We ran hybrid DFT (HSE06) on BaO6Ru2Sr in Imm2 (+1.5% uniaxial strain along [001], other dimensions held) and found that its maximum atom-resolved spin moment is 1.419 μB.
When Cl6CrCuRb2 in P-3m1 (spins parallel) is calculated with hybrid DFT (HSE06), the maximum atom-resolved spin moment is 2.737 μB.